{"compound": "ordered Sn₀.₂₅Ge₀.₇₅Se", "space_group": "Pm", "method": "rev-vdW-DF2", "calculated E_gap [eV]": 0.57}